Q: What does HSE give for Sb on Ga's site in wurtzite GaN in P63mc (neutral)?
A: The d_Sb–N (3 nearest N) is 2.08 Å, the Sb–N bond-stretching force constant (3 nearest N neighbours) is 11.6 eV/Å², the Sb–N distance (4th nearest N atom) is 2.69 Å and the Sb–N stretching force constant for the 4th nearest N atom is 0.2 eV/Å².